Simulation summary

crystal  symmetry  system  method  remark  result
In2 Mn1 Ni1 O6  #14  (0 1 0) facet, 5.3 Å slab  r²SCAN  doubtful: two programs disagree under PBEsol  calculated band-gap energy 1.09 eV
B20 MnSi  P213  (001) surface, 6.7 Å film  r²SCAN  -  density of electronic states g(E) within roughly 0.2 eV on either side of the Fermi level 0.545 states/eV per atom; electron spin polarization in an energy window around EF -1.39 %; highest spin moment of any atom 3.223 Bohr magnetons
Ba6 In1 Mg2  #69  neutral vacant Ba site (next to 9 Ba, 1 In and 3 Mg), 27-atom supercell  r²SCAN  -  mean outward relaxation of the nearest neighbours around the defect -0.034 Å; maximum displacement of a host atom from its unrelaxed position 0.472 Å
Cd1 Ge1 O3  #15  (0 0 1) facet, 5.3 Å slab  GGA-PBEsol  -  electron affinity (EA) 4.80 eV
InGa6P7  R3  neutral Ga vacancy (site 2 of 2), 28-atom cell  SOGGA  doubtful: the moment doesn't fit the electron count, so bands are partly filled on this k-mesh  net magnetic moment of the simulation cell (spin only) 1.221 Bohr magnetons; highest spin moment of any atom 0.187 Bohr magnetons
Cu2 Ga1 Mn1 Se4  #121  neutral vacant Ga site, 32-atom supercell  r²SCAN  -  density of electronic states g(E) within roughly 0.4 eV on either side of the Fermi level 0.470 states/eV per atom; electron spin polarization in an energy window around EF 52.92 %; net magnetic moment of the simulation cell (spin only) 13.01 Bohr magnetons; highest spin moment of any atom 4.234 Bohr magnetons
YAu6Al  C2/m  -  r²SCAN  -  calculated band-gap energy 0.00 eV
Al5 In1 P3 Sb3  #156  -  r²SCAN  -  calculated E_gap (HOMO-LUMO) 0.110 eV
Al1 Pd6 Ti5  #71  -  EAM (force field)  doubtful: it relaxed to a cell whose proportions differ from the given one's by over 8%  GH 31.89 GPa; aggregate Young's modulus Y (VRH) 87.52 GPa; highest Γ-point phonon frequency of the simulation cell 264.1 1/cm; Hill-averaged Poisson ratio 0.372; polycrystalline P-wave velocity 4.541 km/s; polycrystalline transverse sound velocity 2.050 km/s
Nb6 Ta1 Ti1  #38  neutral H interstitial defect, supercell size: 32 atoms, reference: pure elements  OFR2  doubtful: it includes the strain energy of another functional's geometry  ΔEf -0.56 eV
SrCa2Cu2  P4/mbm  La substituting for Sr, 1 in 6  r²SCAN+D4  -  substitution energy -0.26 eV
Au1 B2 Zr2  #65  (1 1 0) facet, 6.1 Å slab  HSE  -  density of electronic states g(E) within roughly 0.2 eV on either side of the Fermi level 0.494 states/eV per atom
Al1 Mn1 V4  #123  -  HSE  doubtful: it includes the strain energy of another functional's geometry  E_f 0.14 eV atom⁻¹
P5 Sc4 Ta1  #71  -  MACE-MPA-0 (machine-learned potential)  -  E_f -1.34 eV atom⁻¹
Ba1 Ge1 P1 Rh2  #107  -  GGA-PBEsol  -  V/N 20.1 Å3/atom
Mo3 Ta2  #123  (1 1 0) facet, 9.0 Å slab  HSE  -  calculated band-gap energy 0.00 eV
Co5 Pd2 Pt3  #123  Au-on-Co substitution (next to 4 Co, 4 Pd and 4 Pt), doped with 10% gold  GGA-PBEsol  -  density of electronic states g(E) within roughly 0.4 eV on either side of the Fermi level 1.170 states/eV per atom; electron spin polarization in an energy window around EF -62.52 %; net magnetic moment of the simulation cell (spin only) 20.45 Bohr magnetons; highest spin moment of any atom 1.964 Bohr magnetons
O3 Pb2  #148  -  GGA-PBEsol  -  lattice parameter a 5.766 Å; c lattice constant 17.43 Å
Pb4 Se1 Sn1 Te4  #107  -  PET-OMat-S (machine-learned potential)  without LO-TO splitting  ω_max(Γ) 130 1/cm
infinite-layer CaCuO2  -  Zn-on-Cu substitution, site fraction 1/8  r²SCAN  -  density of electronic states g(E) within roughly 0.4 eV on either side of the Fermi level 0.160 states/eV per atom
Y2RuNi3Ga4  P-4m2  neutral Ga vacancy (site 1 of 3), 30-atom cell  HSE  -  density of electronic states g(E) within roughly 0.4 eV on either side of the Fermi level 0.431 states/eV per atom
Ga7AlAs7Sb  R3m  neutral Ga vacancy (site 4 of 7), 48-atom cell, from the pure elements  SevenNet-0+D3(BJ) (machine-learned potential)  -  ΔEf 2.27 eV
Nb3 S4  #176  Mo-on-Nb substitution, site fraction 1/12  TM  -  density of electronic states g(E) within roughly 0.4 eV on either side of the Fermi level 0.390 states/eV per atom
Ag1 I3 Tl2  #148  Cl-on-I substitution (1-fold site), site fraction 1/18  r²SCAN  -  substitution energy -0.41 eV
P1 Sc5 Se4  #87  Br-on-Se substitution, site fraction 1/12  HSE  -  density of electronic states g(E) within roughly 0.4 eV on either side of the Fermi level 0.314 states/eV per atom
C2 Ga2 Mo1 Ta3  #156  (11-20) facet, 7.7 Å slab  GGA-PBEsol  -  surface formation energy 2.84 J/m2
ordered GaAs0.75Sb0.25  #8  Bi-on-Sb substitution (site 2 of 2), site fraction 1/6  HSE  doubtful: it includes the strain energy of another functional's geometry  substitution energy 0.69 eV
Al2 Ga2 In2 Se1 Te5  #8  -  r²SCAN+D3(BJ)  -  V/N 31.7 Å3/atom
Tl3TaS4  I-43m  Mo substituting for Ta, 1 in 4  PBEsol+SOC  -  net magnetic moment of the simulation cell (spin only) 0.962 Bohr magnetons; highest spin moment of any atom 0.570 Bohr magnetons; largest orbital moment magnitude on any atom 0.019 Bohr magnetons
Bi1 Sb1 Sn1 Te4  #10  -  HISS  -  me* 0.14 m_e
Mo1 Nb1 S1 Se3  #25  As-on-S substitution, site fraction 1/4  HISS  -  density of electronic states g(E) within roughly 0.4 eV on either side of the Fermi level 0.296 states/eV per atom
Ca4Mg  P-421c  (001) surface, 15.4 Å film  MVS  -  E_vac − EF 2.77 eV